With PBEsol ΔSCF on r²SCAN+rVV10 geometries, we obtain for a surface Zr atom (bonded to 6 O, and to O of the adsorbate; 1.4 Å below the adsorbate-free surface's top heavy atom; one of 2 alike) beside reacted dicobalt hexacarbonyl tert-butylacetylene (rearranged) on bare m-ZrO2(-111) surface (0.75 nm⁻² coverage) (remark: its lab check passed, but had no case like this; other products may be lower; less sure for a transition metal in a compound) a ΔBE(Zr 3d5/2) vs. the substrate peak of 0.07 eV.